Sc-Au-Al compound ScAuAl (space group P6̄2c, #190), Zn_Au center (next to 6 Al and 3 Sc), 1/12 substitution by LDA (remark: doubtful: it includes the strain energy of another functional's geometry) -> substitutional energy 1.1 eV
copper cadmium indium oxide CuCd₆InO₈ (space group P4̄2m, #111), Ga_Cd center (site 3 of 3), 1/12 substitution by PBEsol -> substitutional energy -2.2 eV
yttrium germanide Y₂Ge (space group P31m, #157), Pb_Ge center (site 2 of 2), 1/9 substitution by MS-PBEl (remark: doubtful: it includes the strain energy of another functional's geometry) -> substitutional energy 0.4 eV
Nb-Rh compound NbRh (space group Pmma, #51), Ni_Rh center (site 2 of 2), 1/12 substitution by BEEF-vdW (remark: doubtful: it includes the strain energy of another functional's geometry) -> substitutional energy 0.6 eV
Au5Sn (space group R32), Ta substituting for Au (next to 10 Au and 2 Sn), 1 in 20 by r2SCAN -> substitutional energy 0.5 eV
InGa5S6 (space group P3m1), Ge substituting for In, 1 in 4 by MS-B86bl (remark: doubtful: it includes the strain energy of another functional's geometry) -> substitutional energy 1.4 eV
HfNb₅C₃N₃ (space group P3m1, #156), Pb_Hf center, 1/4 substitution by r2SCAN -> substitutional energy 8.1 eV
filled skutterudite BaPt₄Ge₁₂, Al_Pt center, 1/8 substitution by PBEsol -> substitutional energy 1.5 eV
Cs2RbInI4 (space group P2/m), Mg substituting for In, 1 in 4 by PBEsol -> substitutional energy 0.6 eV
Pt-Pd-Ni compound PtPd₂Ni₉ (space group P4/mmm, #123), Zn_Pt center, 1/4 substitution by r2SCAN+rVV10 (remark: doubtful: it includes the strain energy of another functional's geometry) -> substitutional energy -0.1 eV
In₃GaSe₂S₂ (space group Pm, #6), As_S center (site 1 of 4), 1/8 substitution by rVV10 -> substitutional energy 1.6 eV
thortveitite-type scandium pyrogermanate (space group C2/m, #12), B_Ge center, 1/6 substitution by PBEsol -> substitutional energy 0.8 eV
La9ScSn2 (space group P4/mmm), Ga substituting for Sn, 1 in 4 by HSE06 (remark: doubtful: it includes the strain energy of another functional's geometry) -> substitutional energy 0.9 eV
Ta-Co-Cu-Al compound TaCoCuAl (space group P4mm, #99), Au_Co center, 1/8 substitution by PBEsol -> substitutional energy 1.0 eV
alpha-technetium trichloride, Ru_Tc center, 1/6 substitution by r2SCAN+D3(BJ) (remark: doubtful: the cells may be in different spin or electronic states, so their differences needn't come from the stated change) -> substitutional energy 0.9 eV
Ca-Au-Al compound CaAuAl₂ (space group Cmcm, #63), In_Al center, 1/16 substitution by HSE06 -> substitutional energy 0.1 eV
magnesium hafnium tin oxide Mg₄HfSnO₈ (space group F4̄3m, #216), In_Sn center, 1/4 substitution by r2SCAN+D3(BJ) -> substitutional energy 2.6 eV
Au-Cu-Sn compound Au₂Cu₂Sn (space group I4mm, #107), Pd_Au center (10-fold site), 1/10 substitution by PET-MAD-S 1.6 (machine-learned potential) -> substitutional energy -0.5 eV
W-Mo compound W₃Mo (space group Fm3̄m, #225), Re_W center (next to 8 W), 1/24 substitution by SevenNet-0 (machine-learned potential) -> substitutional energy -0.3 eV
magnesium hafnium tin oxide Mg₂HfSnO₆ (space group R3, #146), vanadium atom occupying a Hf lattice site, 1/4 substitution by r2SCAN-L (remark: doubtful: it includes the strain energy of another functional's geometry) -> substitutional energy 4.1 eV
chalcopyrite copper aluminum sulfide (space group I4̄2d, #122), Ge_Cu center, 1/10 substitution by r2SCAN+D3(BJ)-ATM -> substitutional energy 3.5 eV
hexagonal Y₃Ge₅ (space group P6̄2c, #190), Lu_Y center, 1/12 substitution by optB88-vdW (remark: doubtful: it includes the strain energy of another functional's geometry) -> substitutional energy 0.5 eV
YSc2In3N6 (space group Pmmm), Si substituting for N (next to 4 In and 2 Sc), 1 in 24 by HSE06 -> substitutional energy 5.2 eV
Pt-Au-Cu-In compound PtAuCuIn (space group I4̄m2, #119), Mn_Pt center, 1/8 substitution by SevenNet-l3i5 (machine-learned potential) -> substitutional energy 1.1 eV
GaAl₄As₂Sb₃ (space group I4̄m2, #119), Zn_Ga center, 1/5 substitution by r2SCAN+SOC (remark: doubtful: it includes the strain energy of another functional's geometry) -> substitutional energy 0.6 eV
La-Ni-In compound LaNi₂In (space group Pmma, #51), Mg_In center, 1/8 substitution by AM05 (remark: doubtful: it includes the strain energy of another functional's geometry) -> substitutional energy 0.6 eV
Pt-Al compound Pt₂Al₃ (space group P3̄m1, #164), W_Pt center, 1/18 substitution by r2SCAN-L (remark: doubtful: it includes the strain energy of another functional's geometry) -> substitutional energy 4.2 eV
Ni-Au-Cu-Sn compound Ni₂AuCuSn₄ (space group P3̄m1, #164), Bi_Sn center (next to 3 Cu and 3 Ni), 1/16 substitution by HSE06 -> substitutional energy 0.3 eV
Mo₄Se₅Te₃ (space group P1, #1), I_Te center (site 1 of 3), 1/6 substitution by HSE06+D3(BJ) (remark: doubtful: it includes the strain energy of another functional's geometry) -> substitutional energy 0.9 eV
Bi₃SbSeTe₅ (space group R3m, #160), As_Se center, 1/4 substitution by HSE06+D3(BJ) -> substitutional energy 1.2 eV
Ti-Rh-Pt compound Ti₃Rh₂Pt₂ (space group C2/m, #12), Al_Pt center, 1/8 substitution by r2SCAN+rVV10 -> substitutional energy 0.6 eV
Rb₂H₂SeO₂Cl₄ (space group Cmc2₁, #36), N_O center (3-fold site), 1/8 substitution by r2SCAN+D3(BJ)-ATM (remark: doubtful: it includes the strain energy of another functional's geometry) -> substitutional energy 4.9 eV